P on Ru's site in amorphous Ru80P20, mean over sites by DFT (r2SCAN) (remark: not checked against measurements; a learned potential made the glass; some hops differ from the host atom's; sites were chosen for an easy hop of the host's atom) => E_b(solute–V_Ru), neighbouring pair, positive for attraction 0.16 eV
Zr substituting for Ru in amorphous Ru80P20, mean over sites by PBEsol on r²SCAN geometries (remark: not checked against measurements; a learned potential made the glass; only 2 sites gave a value; sites were chosen for an easy hop of the host's atom) => E_b(solute–V_Ru), neighbouring pair, positive for attraction 0.32 eV
Re substituting for Ru in amorphous Ru37Ta37N26, mean over sites by RPBE on r²SCAN geometries (remark: not checked against measurements; a learned potential made the glass; only 1 site gave a value; sites were chosen for an easy hop of the host's atom) => E_b(solute–V_Ru), neighbouring pair, positive for attraction -0.05 eV, ΔQ relative to Ru self-diffusion (ΔE_m − E_b, vacancy mechanism, E_b > 0 for attraction) 0.25 eV
Ga on Ru's site in amorphous Ru46W28N26, mean over sites by DFT (r2SCAN) (remark: not checked against measurements; a learned potential made the glass; only 2 sites gave a value; sites were chosen for an easy hop of the host's atom) => E_b(solute–V_Ru), neighbouring pair, positive for attraction 0.29 eV